First-principles data

[r2SCAN] Tl substituting for Au at the Σ7 (321)[-111] symmetric tilt grain boundary in fcc Au, one Tl atom per 0.32 nm² of boundary, pulled along its normal at 0 K with the lateral lattice held, 44-site bicrystal 5.1 Å across at its narrowest with boundaries 12 Å apart, strain counted from the clean bicrystal's length, tension positive (remark: a rearranged structure's, as it has already given way in part): normal stress at 18% elongation = 5.4 GPa
[r2SCAN] hcp Ru, (10-11)[1-210] symmetric tilt GB, pulled along its normal at 0 K with the lateral lattice held, 28-site bicrystal 2.7 Å across at its narrowest with boundaries 14 Å apart, 450 eV cutoff, strain counted from the clean bicrystal's length, tension positive: normal stress at 0% elongation = 0.0 GPa, normal stress at 3% elongation = 15.8 GPa, normal stress at 6% elongation = 27.7 GPa, normal stress at 9% elongation = 35.8 GPa, normal stress at 12% elongation = 39.4 GPa, normal stress at 13.5% elongation = 40.4 GPa
[r2SCAN] Σ5 (210)[001] symmetric tilt grain boundary in L12 Al3Sc, pulled along its normal at 0 K with the lateral lattice held, 56-site bicrystal 4.1 Å across at its narrowest with boundaries 13 Å apart, 450 eV cutoff, strain counted from the clean bicrystal's length, tension positive (remark: not fully relaxed): normal stress at 17.25% elongation = 8.2 GPa, normal stress at 18% elongation = 8.9 GPa
[PBEsol] Σ7 (321)[-111] symmetric tilt grain boundary in fcc Cu, pulled along its normal at 0 K with the lateral lattice held, 50-site bicrystal 4.4 Å across at its narrowest with boundaries 12 Å apart, 450 eV cutoff, strain counted from the clean bicrystal's length, tension positive (remark: not fully relaxed): normal stress at 17.25% elongation = 12.3 GPa, normal stress at 18% elongation = 12.2 GPa, normal stress at 21% elongation = 11.7 GPa, normal stress at 24% elongation = 12.2 GPa
[RPBE] thorium substituted into the Σ9 (221)[1-10] symmetric tilt grain boundary of fcc iridium, one Th atom per 0.45 nm² of boundary, pulled along its normal at 0 K with the lateral lattice held, 76-site bicrystal 5.4 Å across at its narrowest with boundaries 13 Å apart, strain counted from the clean bicrystal's length, tension positive (remark: not fully relaxed; a rearranged structure's, as it has already given way in part): normal stress at 18% elongation = 13.0 GPa
[PBEsol] mercury substituted into the Σ9 (221)[1-10] symmetric tilt grain boundary of fcc aluminum, one Hg atom per 0.48 nm² of boundary, pulled along its normal at 0 K with the lateral lattice held, 80-site bicrystal 5.6 Å across at its narrowest with boundaries 14 Å apart, strain counted from the clean bicrystal's length, tension positive: normal stress at 0% elongation = -0.4 GPa, normal stress at 3% elongation = 2.6 GPa, normal stress at 6% elongation = 4.6 GPa, normal stress at 9% elongation = 6.2 GPa, normal stress at 12% elongation = 7.1 GPa, normal stress at 15% elongation = 7.5 GPa
[RPBE] hcp Ti, (11-21)[1-100] symmetric tilt GB, pulled along its normal at 0 K with the lateral lattice held, 36-site bicrystal 5.1 Å across at its narrowest with boundaries 13 Å apart, 450 eV cutoff, strain counted from the clean bicrystal's length, tension positive (remark: a lower structure of the boundary may exist; the cell's two boundaries interact): normal stress at 0% elongation = -0.1 GPa, normal stress at 3% elongation = 4.1 GPa, normal stress at 6% elongation = 7.4 GPa, normal stress at 9% elongation = 10.0 GPa, normal stress at 12% elongation = 11.9 GPa, normal stress at 15% elongation = 13.4 GPa
[RPBE] interstitial P at the Σ7 (321)[-111] symmetric tilt grain boundary in bcc W, one P atom per 0.38 nm² of boundary, pulled along its normal at 0 K with the lateral lattice held, 60-site bicrystal 5.5 Å across at its narrowest with boundaries 13 Å apart, strain counted from the clean bicrystal's length, tension positive (remark: not fully relaxed): normal stress at 18% elongation = 17.9 GPa, normal stress at 21% elongation = 16.6 GPa